Simulation summary

| formula | space group | system | theory | remark | E_f [eV] |
|---|---|---|---|---|---|
| In5Al3As4Sb4 | R3m, rhombohedral | neutral oxygen interstitial (O(i)), 48-atom cell, from the pure elements | r2SCAN+rVV10 | doubtful: it includes the strain energy of another functional's geometry | -1.1 |